formula, system, theory, remark, initial-state O 1s binding-energy shift (relative to its element's mean in the defect-free film) [eV], initial-state O 1s binding-energy shift (relative to the same atom without the defect) [eV]
amorphous In-Ga-O with In:Ga = 2:1, "O atom (bonded to 2 In and 2 Ga; 2.91 Å from the defect) at interstitial H (charge +1; as a hydroxyl; nearest metals In at 2.5 Å, In at 2.6 Å, In at 2.8 Å, Ga at 2.9 Å and In at 3.0 Å)", r2SCAN meta-GGA, "not checked against measurements; a learned potential made the glass; includes a lasting rearrangement of the glass; without the cell's charged background, about 0.2 eV higher per unit of positive charge; with the core hole its sign may differ", 0.46, 0.07
amorphous Ga-Zn-O with Ga:Zn = 1:5, "O atom (bonded to 4 Zn; 3.87 Å from the defect) at an O vacancy with one H 2.3 Å away (charge -1; as H on metal; the missing O was bonded to 2 Ga and 1 Zn; the metals nearest to the vacant site are Ga at 1.6 Å, Ga at 1.8 Å, Zn at 2.5 Å, Zn at 2.9 Å and Zn at 3.3 Å)", r2SCAN meta-GGA, "not checked against measurements; a learned potential made the glass; metals trap two of the electrons, and in HSE06 such forms are almost never as stable as charge +1; without the cell's charged background, about 0.2 eV higher per unit of positive charge; with the core hole its sign may differ", 0.28, -0.04
a-InGaZnO (In:Ga:Zn = 2:3:1), "O atom (bonded to 2 In and 1 Zn; 3.74 Å from the defect) at an O vacancy with one H 2.9 Å away (charge -1; as H on metal; the missing O was bonded to 1 In and 2 Ga; the metals nearest to the vacant site are Ga at 1.4 Å, Ga at 1.6 Å, In at 2.2 Å, Ga at 2.8 Å and Ga at 3.5 Å)", r2SCAN meta-GGA, "not checked against measurements; a learned potential made the glass; metals trap two of the electrons, and in HSE06 such forms are almost never as stable as charge +1; without the cell's charged background, about 0.2 eV higher per unit of positive charge; with the core hole its sign may differ", -0.72, -0.05
amorphous In-Ga-Zn oxide (In:Ga:Zn = 3:1:1), "O atom (bonded to 1 In and 2 Ga; 2.83 Å from the defect) at an O vacancy holding one H (charge -1; as H on metal; the missing O was bonded to 3 In and 1 Zn; nearest metals In at 2.0 Å, Zn at 2.2 Å, In at 2.3 Å, In at 2.3 Å and Ga at 3.0 Å)", r2SCAN meta-GGA, "not checked against measurements; a learned potential made the glass; it may ionize in a larger cell; metals trap two of the electrons, and in HSE06 such forms are almost never as stable as charge +1; includes a lasting rearrangement of the glass; without the cell's charged background, about 0.2 eV higher per unit of positive charge; with the core hole its sign may differ", 0.01, 0.31
amorphous Ga-Zn oxide (Ga:Zn = 1:2), "O atom (bonded to 1 Ga and 2 Zn; 3.70 Å from the defect) at an O vacancy (charge +2; the missing O was bonded to 1 Ga and 3 Zn; nearest metals Ga at 2.1 Å, Zn at 2.4 Å, Zn at 2.4 Å, Zn at 2.6 Å and Zn at 3.3 Å)", r2SCAN meta-GGA, "not checked against measurements; a learned potential made the glass; includes a lasting rearrangement of the glass; without the cell's charged background, about 0.2 eV higher per unit of positive charge; with the core hole its sign may differ", 0.24, -0.13
a-InGaZnO (In:Ga:Zn = 2:1:3), "O atom (bonded to 1 In and 2 Zn; to 1 In and 3 Zn without the defect; 3.28 Å from the defect) at interstitial H (charge -1; as H on metal; nearest metals Zn at 1.7 Å, In at 1.9 Å, Zn at 2.9 Å, Zn at 3.4 Å and Ga at 3.5 Å)", r2SCAN meta-GGA, "not checked against measurements; a learned potential made the glass; usually not the lowest form at this charge; includes a lasting rearrangement of the glass; without the cell's charged background, about 0.2 eV higher per unit of positive charge; with the core hole its sign may differ", -0.93, -0.25
amorphous Ga-Zn-O with Ga:Zn = 2:1, "O atom (bonded to 3 Ga; 2.53 Å from the defect) at interstitial H (charge -1; as a hydroxyl; nearest metals Ga at 2.4 Å, Ga at 2.4 Å, Ga at 2.7 Å, Zn at 2.8 Å and Ga at 3.1 Å)", r2SCAN meta-GGA, "not checked against measurements; a learned potential made the glass; metals trap two of the electrons; includes a lasting rearrangement of the glass; without the cell's charged background, about 0.2 eV higher per unit of positive charge; with the core hole its sign may differ", 0.19, 0.12
amorphous In-Ga-O with In:Ga = 1:1, "O atom (bonded to 1 In and 2 Ga; 3.47 Å from the defect) at interstitial H (charge -1; as a hydroxyl; nearest metals Ga at 2.4 Å, In at 2.5 Å, In at 2.6 Å, Ga at 2.6 Å and Ga at 2.8 Å)", r2SCAN meta-GGA, "not checked against measurements; a learned potential made the glass; it may ionize in a larger cell; metals trap two of the electrons, and in HSE06 such forms are almost never as stable as charge +1; includes a lasting rearrangement of the glass; without the cell's charged background, about 0.2 eV higher per unit of positive charge; with the core hole its sign may differ", 0.06, -0.15
amorphous In-Ga-O with In:Ga = 3:1, "O atom (bonded to 3 In and 1 Ga; to 2 In and 1 Ga without the defect; 2.56 Å from the defect) at an O vacancy holding two H (charge +2; as one H on metal and a hydroxyl; the missing O was bonded to 3 In and 1 Ga; nearest metals Ga at 2.0 Å, In at 2.1 Å, In at 2.2 Å, In at 2.4 Å and In at 3.6 Å)", r2SCAN meta-GGA, "not checked against measurements; a learned potential made the glass; without the cell's charged background, about 0.2 eV higher per unit of positive charge; with the core hole its sign may differ", 0.04, 0.35
amorphous Ga-Zn oxide (Ga:Zn = 1:1), "O atom (bonded to 2 Ga and 1 Zn; 3.38 Å from the defect) at an O vacancy (charge +2; the missing O was bonded to 1 Ga and 2 Zn; nearest metals Zn at 2.5 Å, Zn at 2.5 Å, Ga at 2.8 Å, Ga at 3.1 Å and Ga at 3.4 Å)", r2SCAN meta-GGA, "not checked against measurements; a learned potential made the glass; includes a lasting rearrangement of the glass; without the cell's charged background, about 0.2 eV higher per unit of positive charge; with the core hole its sign may differ", 0.02, -0.09
amorphous Ga-Zn oxide (Ga:Zn = 5:1), "O atom (bonded to 2 Ga and 1 Zn; 2.19 Å from the defect) at an O vacancy (charge 0; the missing O was bonded to 3 Ga and 1 Zn; nearest metals Ga at 1.4 Å, Ga at 1.8 Å, Zn at 2.6 Å, Ga at 2.8 Å and Ga at 3.5 Å)", r2SCAN meta-GGA, not checked against measurements; a learned potential made the glass; includes a lasting rearrangement of the glass; with the core hole its sign may differ, 0.02, 0.40
amorphous In-Zn-O with In:Zn = 1:2, "O atom (bonded to 1 In and 3 Zn; 2.63 Å from the defect) at an O vacancy (charge 0; the missing O was bonded to 2 In and 2 Zn; nearest metals Zn at 1.5 Å, Zn at 1.6 Å, In at 2.3 Å, In at 2.6 Å and Zn at 2.9 Å)", r2SCAN meta-GGA, not checked against measurements; a learned potential made the glass; with the core hole its sign may differ, -0.28, 0.31
amorphous In-Zn-O with In:Zn = 2:1, "O atom (bonded to 2 In and 2 Zn; 3.17 Å from the defect) at interstitial H (charge -1; as a hydroxyl; nearest metals Zn at 2.4 Å, Zn at 2.5 Å, In at 2.7 Å, In at 2.8 Å and In at 3.0 Å)", r2SCAN meta-GGA, "not checked against measurements; a learned potential made the glass; metals trap two of the electrons, and in HSE06 such forms are almost never as stable as charge +1; includes a lasting rearrangement of the glass; without the cell's charged background, about 0.2 eV higher per unit of positive charge; with the core hole its sign may differ", -0.28, -0.41
amorphous In-Ga-O with In:Ga = 1:5, "O atom (bonded to 1 In and 2 Ga; 2.67 Å from the defect) (the higher in shift of 2 such) at interstitial H (charge +1; as a hydroxyl; nearest metals Ga at 2.4 Å, Ga at 2.5 Å, In at 2.5 Å, Ga at 2.7 Å and Ga at 3.3 Å)", r2SCAN meta-GGA, "not checked against measurements; a learned potential made the glass; without the cell's charged background, about 0.2 eV higher per unit of positive charge; with the core hole its sign may differ", 0.54, 0.04
a-InGaZnO (In:Ga:Zn = 2:1:2), "O atom (bonded to 1 In and 2 Zn; 2.89 Å from the defect) at an O vacancy holding one H (charge +1; as H on metal; the missing O was bonded to 2 In and 1 Zn; nearest metals In at 2.1 Å, Zn at 2.5 Å, Zn at 2.6 Å, In at 2.7 Å and Zn at 3.2 Å)", r2SCAN meta-GGA, "not checked against measurements; a learned potential made the glass; without the cell's charged background, about 0.2 eV higher per unit of positive charge; with the core hole its sign may differ", 0.34, 0.10
amorphous In-Zn-O with In:Zn = 5:1, "O atom (bonded to 2 In and 1 Zn; to 2 In and 2 Zn without the defect; 1.55 Å from the defect) at an O vacancy holding two H (charge +2; as one H on metal and a hydroxyl; the missing O was bonded to 2 In and 1 Zn; nearest metals Zn at 1.9 Å, In at 2.3 Å, In at 2.5 Å, Zn at 2.7 Å and In at 3.4 Å)", r2SCAN meta-GGA, "not checked against measurements; a learned potential made the glass; without the cell's charged background, about 0.2 eV higher per unit of positive charge; with the core hole its sign may differ", -0.09, 0.17
amorphous Ga2O3 (a-Ga2O3), "O atom (bonded to 2 Ga; 3.52 Å from the defect) at an O vacancy (charge 0; the missing O was bonded to 3 Ga; nearest metals Ga at 2.1 Å, Ga at 2.1 Å, Ga at 2.3 Å, Ga at 3.0 Å and Ga at 3.2 Å)", r2SCAN meta-GGA, not checked against measurements; a learned potential made the glass; with the core hole its sign may differ, -0.66, -0.29
a-InGaZnO (In:Ga:Zn = 3:2:1), "O atom (neighbours Ga at 1.81 Å (which has 4 O), Zn at 2.06 Å (5 O), In at 2.23 Å (6 O), In at 2.31 Å (6 O); 2.72 Å from the defect) at an O vacancy (charge +2; the missing O was bonded to 1 In, 2 Ga and 1 Zn; nearest metals Zn at 2.4 Å, Ga at 2.5 Å, In at 2.8 Å, Ga at 2.9 Å and Ga at 3.5 Å)", r2SCAN meta-GGA, "not checked against measurements; a learned potential made the glass; without the cell's charged background, about 0.2 eV higher per unit of positive charge; with the core hole its sign may differ", 0.67, 0.52
a-InGaZnO (In:Ga:Zn = 10:1:1), "O atom (bonded to 3 In and 1 Zn; 2.99 Å from the defect) at an O vacancy with one H 2.7 Å away (charge -1; as H on metal; the missing O was bonded to 3 In; the metals nearest to the vacant site are Ga at 1.6 Å, In at 2.1 Å, In at 2.1 Å, In at 2.2 Å and In at 3.9 Å)", r2SCAN meta-GGA, "not checked against measurements; a learned potential made the glass; it may ionize in a larger cell; metals trap two of the electrons, and in HSE06 such forms are almost never as stable as charge +1; without the cell's charged background, about 0.2 eV higher per unit of positive charge; with the core hole its sign may differ", 0.11, 0.11
amorphous In-Ga-Zn oxide (In:Ga:Zn = 1:1:4), "O atom (bonded to 1 Ga and 3 Zn; 2.84 Å from the defect) at an O vacancy with one H 2.1 Å away (charge -1; as H on metal; the missing O was bonded to 1 Ga and 2 Zn; the metals nearest to the vacant site are Ga at 1.5 Å, Zn at 1.6 Å, Zn at 1.9 Å, Ga at 3.3 Å and Zn at 3.4 Å)", r2SCAN meta-GGA, "not checked against measurements; a learned potential made the glass; it may ionize in a larger cell; metals trap two of the electrons, and in HSE06 such forms are almost never as stable as charge +1; without the cell's charged background, about 0.2 eV higher per unit of positive charge; with the core hole its sign may differ", 0.22, -0.20
amorphous In-Zn-O with In:Zn = 1:3, "O atom (neighbours Zn at 1.94 Å (which has 4 O), Zn at 2.00 Å (3 O), Zn at 2.00 Å (4 O), Zn at 2.13 Å (4 O); 2.59 Å from the defect) at an O vacancy (charge 0; the missing O was bonded to 4 Zn; nearest metals Zn at 1.6 Å, Zn at 1.8 Å, Zn at 1.9 Å, Zn at 2.1 Å and Zn at 3.5 Å)", r2SCAN meta-GGA, not checked against measurements; a learned potential made the glass; with the core hole its sign may differ, 0.39, 0.64
a-InGaZnO (In:Ga:Zn = 1:4:1), "O atom (neighbours Zn at 1.88 Å (which has 4 O), Ga at 1.88 Å (4 O), Ga at 1.90 Å (5 O); 2.03 Å from the defect) at an O vacancy (charge +2; the missing O was bonded to 1 In, 2 Ga and 1 Zn; nearest metals Ga at 1.9 Å, Zn at 2.2 Å, In at 2.3 Å, Ga at 2.4 Å and Ga at 3.5 Å)", r2SCAN meta-GGA, "not checked against measurements; a learned potential made the glass; includes a lasting rearrangement of the glass; without the cell's charged background, about 0.2 eV higher per unit of positive charge; with the core hole its sign may differ", 0.14, 0.54
low-density a-InGaZnO4 (ρ = 5.24 g/cm³), "O atom (bonded to 1 In, 1 Ga and 1 Zn; to 1 In, 1 Ga and 2 Zn without the defect; 3.38 Å from the defect) at interstitial H (charge +1; as a hydroxyl; nearest metals Zn at 2.4 Å, Zn at 2.4 Å, Zn at 2.7 Å, In at 2.8 Å and Ga at 2.9 Å)", r2SCAN meta-GGA, "not checked against measurements; a learned potential made the glass; includes a lasting rearrangement of the glass; without the cell's charged background, about 0.2 eV higher per unit of positive charge; with the core hole its sign may differ", 0.04, -0.05
a-InGaZnO (In:Ga:Zn = 1:1:2), "O atom (bonded to 1 In and 2 Zn; 1.67 Å from the defect) at interstitial H (charge -1; as a hydroxyl; nearest metals Zn at 2.4 Å, Zn at 2.5 Å, Zn at 2.6 Å, Zn at 2.7 Å and In at 2.8 Å)", r2SCAN meta-GGA, "not checked against measurements; a learned potential made the glass; it may ionize in a larger cell; metals trap two of the electrons, and in HSE06 such forms are almost never as stable as charge +1; without the cell's charged background, about 0.2 eV higher per unit of positive charge; with the core hole its sign may differ", -0.56, 0.19
amorphous In-Ga oxide (In:Ga = 1:2), "O atom (neighbours Ga at 1.91 Å (which has 4 O), Ga at 1.93 Å (5 O), In at 2.05 Å (5 O); 1.44 Å from the defect) at an O vacancy (charge +2; the missing O was bonded to 1 In and 2 Ga; nearest metals Ga at 1.7 Å, Ga at 2.0 Å, In at 2.5 Å, Ga at 3.0 Å and Ga at 3.0 Å)", r2SCAN meta-GGA, "not checked against measurements; a learned potential made the glass; without the cell's charged background, about 0.2 eV higher per unit of positive charge; with the core hole its sign may differ", 0.55, 0.97
a-InGaZnO (In:Ga:Zn = 4:1:1), "O atom (bonded to 4 In; 3.93 Å from the defect) at an O vacancy holding two H (charge 0; as two H on metals; the missing O was bonded to 4 In; nearest metals In at 2.1 Å, In at 2.2 Å, In at 2.3 Å, In at 2.4 Å and Ga at 3.2 Å)", r2SCAN meta-GGA, not checked against measurements; a learned potential made the glass; with the core hole its sign may differ, -0.12, -0.07
amorphous In2O3, "O atom (bonded to 4 In; to 3 In without the defect; 2.40 Å from the defect) at an O vacancy (charge +2; the missing O was bonded to 3 In; nearest metals In at 2.0 Å, In at 2.1 Å, In at 2.2 Å, In at 3.4 Å and In at 3.6 Å)", r2SCAN meta-GGA, "not checked against measurements; a learned potential made the glass; without the cell's charged background, about 0.2 eV higher per unit of positive charge; with the core hole its sign may differ", 0.17, 0.40
amorphous In-Ga-Zn oxide (In:Ga:Zn = 3:1:2), "O atom (bonded to 1 In, 1 Ga and 2 Zn; 3.44 Å from the defect) at an O vacancy (charge 0; the missing O was bonded to 3 In and 1 Ga; nearest metals In at 1.9 Å, In at 2.1 Å, In at 2.3 Å, Ga at 2.9 Å and Zn at 3.3 Å)", r2SCAN meta-GGA, not checked against measurements; a learned potential made the glass; with the core hole its sign may differ, 0.60, 0.02